Computed values

(041)-oriented ZrNiZn$_{4}$ surface (Cmcm, No. 63), non-spin-polarized by DFT-r2SCAN → surface energy 1.5 J/m2
TiNiCu (I4mm, No. 107) by DFT-r2SCAN → density 7.46 g/cm³, energy above competing phases -23 meV/atom, cohesive energy 4.72 eV/atom, states at Fermi level 0.43 per eV per atom
K$_{2}$Cu(CO$_{3}$)$_{2}$ (Fdd2, No. 43) by r²SCAN+rVV10 → density 2.92 g/cm³, energy above competing phases -21 meV/atom, cohesive energy 5.14 eV/atom; vs lab value: density = 2.79 g/cm³ (single crystal)
Ba$_{3}$VO$_{6}$ (Cmc2$_{1}$, No. 36) by r²SCAN+U → volume 20 Å³/atom
Ni4Au2Si7 (P-4m2), (001) surface, no spin by DFT-r2SCAN → surface energy 0.8 J/m2
Pt$_{5}$ZnGa$_{2}$ (Cmmm, No. 65) by DFT-r2SCAN → net moment 0.0 μB/atom
(011)-oriented Ca$_{2}$BiMnO$_{6}$ surface (P2$_{1}$/c, No. 14) by DFT-r2SCAN → surface energy 0.7 J/m2
Tc$_{2}$FeGa$_{3}$ (P4/mmm, No. 123) by the RPA on formation and cohesion (on r²SCAN's orbitals) → cohesive energy by the RPA 4.46 eV per atom, formation energy by the RPA -0.088 eV per atom
silver thioarsenate (Ag$_{3}$AsS$_{4}$) (Pmn2$_{1}$, No. 31), gap: HSE06, wavelength: 589, thickness: 500 by r²SCAN+rVV10 with independent particles and HSE06's gap, where absorption reaches 1 per μm (remark: by direct transitions alone, 0.13 eV above the indirect gap) → photon energy at which absorption reaches 1 per μm 1.85 eV
Nb$_{4}$V$_{2}$Si$_{5}$ (Ibam, No. 72) by DFT-r2SCAN → density 6.35 g/cm³, energy above competing phases -15 meV/atom, cohesive energy 5.99 eV/atom, states at Fermi level 0.56 per eV per atom
Y$_{2}$CuO$_{4}$ (Cmce, No. 64) by r²SCAN+U → energy of formation -3.0 eV/atom
(100)-oriented A15 Ti$_{3}$Ir surface (Pm-3n, No. 223) by DFT-PBEsol → work function 3.9 eV
Ag2PbGeS4 (Ama2) by DFT-r2SCAN → net moment 0.0 μB/atom
InGeSe$_{3}$ (R-3, No. 148) by r²SCAN+rVV10 → bulk modulus 32 GPa
Y$_{3}$Ni$_{2}$Si$_{2}$ (Immm, No. 71) by DFT-r2SCAN → volume 20 Å³/atom
CaGa$_{2}$SnN$_{4}$ (I-42m, No. 121) by DD-r²SCANH with spin-orbit coupling → excess of the least direct gap over the band gap by DD-r2SCANH 0.00 eV